With r²SCAN+rVV10, we obtain for Cu (111) on Co-terminated CoSi (111) a work of separation of 3.01 J/m^2, an adhesion work (no more than twice the surface energy of the metal) of 3.01 J/m^2, a contact angle (CA) of 52 ° and a film–substrate separation of 1.61 Å. Calculations on a rhombohedral BiFeO3 (11-20)/cubic Cu3TaS4 (110) stack with r²SCAN+rVV10 with HSE06 band edges yield a VBM of the film relative to the substrate of -1.45 eV and a CBM of the film relative to the substrate of -0.92 eV.